Calculated properties

Within DFT (r2SCAN), orthorhombic La$_2$Ni$_3$P in Fmmm is found to have a La-5d N(E$_F$) per eV per La atom of 0.54, a La-4f N(E$_F$) per eV per La atom of 0.052, a Ni-3d N(E$_F$) per eV per Ni atom of 0.53 and a P-3p N(E$_F$) per eV per P atom of 0.28.

Within DFT (r2SCAN), hexagonal Mn$_{12}$P$_7$U$_2$ in P-6 is found to have a U-6d N(E$_F$) per eV per U atom of 0.56, a U-5f N(E$_F$) per eV per U atom of 1.94, a Mn-3d N(E$_F$) per eV per Mn atom of 0.64 and a P-3p N(E$_F$) per eV per P atom of 0.12.

Within DFT (r2SCAN), monoclinic ordered Ba$_{2.5}$Sr$_{0.5}$Pd$_2$ in C2/m is found to have a Ba-5d N(E$_F$) per eV per Ba atom of 0.53, a Sr-4d N(E$_F$) per eV per Sr atom of 0.25 and a Pd-4d N(E$_F$) per eV per Pd atom of 0.032.

hexagonal Cu$_3$Ge$_2$Sc$_3$Si in P-62m was studied in DFT (r2SCAN), where its Sc-3d N(E$_F$) per eV per Sc atom equals 0.31, its Cu-3d N(E$_F$) per eV per Cu atom equals 0.035, its Ge-4s N(E$_F$) per eV per Ge atom equals 0.003, its Ge-4p N(E$_F$) per eV per Ge atom equals 0.053 and its Si-3p N(E$_F$) per eV per Si atom equals 0.13.

Within r2SCAN+rVV10, monoclinic Ni$_2$Sb$_4$Sr$_3$ in C2/m is found to have a Sr-4d N(E$_F$) per eV per Sr atom of 0.16, a Ni-3d N(E$_F$) per eV per Ni atom of 0.39, a Sb-5s N(E$_F$) per eV per Sb atom of 0.016 and a Sb-5p N(E$_F$) per eV per Sb atom of 0.26.

Rh2FeSn in I4/mmm was studied in DFT (r2SCAN), where its Rh-4d N(E$_F$) per eV per Rh atom equals 0.23, its Fe-3d N(E$_F$) per eV per Fe atom equals 0.30, its Sn-5s N(E$_F$) per eV per Sn atom equals 0.022 and its Sn-5p N(E$_F$) per eV per Sn atom equals 0.16.

orthorhombic YZn$_3$ in Cmcm was studied in DFT (r2SCAN), where its Y-4d N(E$_F$) per eV per Y atom equals 1.09 and its Zn-3d N(E$_F$) per eV per Zn atom equals 0.010.

tetragonal In$_4$Sb$_3$Se in I-42m was studied in r2SCAN+rVV10, where its In-5s N(E$_F$) per eV per In atom equals 0.15, its In-5p N(E$_F$) per eV per In atom equals 0.15, its Sb-5s N(E$_F$) per eV per Sb atom equals 0.042, its Sb-5p N(E$_F$) per eV per Sb atom equals 0.16 and its Se-4p N(E$_F$) per eV per Se atom equals 0.14.